Calculated properties

At the rMS-RPBEl level, Pt6Sc4TiV [C2/m, no. 12] shows a net magnetic moment of 0.3 μB/atom.

At the r2SCAN+SOC level, ErMg2 [I41/amd, no. 141] shows a net magnetic moment of 0.9 μB/atom.

According to DFT-PBEsol, AlCr5 [P4/mmm, no. 123] (remark: doubtful) has a net magnetic moment of 0.4 μB/atom.

According to r2SCAN+rVV10, Sr2MnSnO6 [I4/m] (+1.2% biaxial strain in the (001) plane) has a net magnetic moment of 0.3 μB/atom.

At the PBEsol+U level, Cl6CrMg [R-3, no. 148] shows a net magnetic moment of 0.3 μB/atom.

At the hybrid DFT (HSE06) level, MnRuZn4 [P4/mmm] (remark: doubtful: the cell isn't fully relaxed) shows a net magnetic moment of 0.8 μB/atom.

At the optPBE-vdW level, NiPt2Sc [P4/mmm, no. 123] shows a net magnetic moment of 0.1 μB/atom.

According to PBEsol+SOC, FeLa2Sn [R3m, no. 160] (remark: not the ground state) has a net magnetic moment of 0.4 μB/atom.

According to revTPSS, AlCo3 [Fm-3m, no. 225] has a net magnetic moment of 1.1 μB/atom.

According to PBEsol+SOC, Te2V [R3m, no. 160] has a net magnetic moment of 0.3 μB/atom.

According to DFT (r2SCAN), Fe5Ni [P4/mmm, no. 123] (remark: not the ground state) has a net magnetic moment of 2.4 μB/atom.

At the DFT-PBEsol level, Cl2Fe2OS2Sr2 [I4/mmm, no. 139] (uniaxially strained by -1% along [001]) shows a net magnetic moment of 0.9 μB/atom.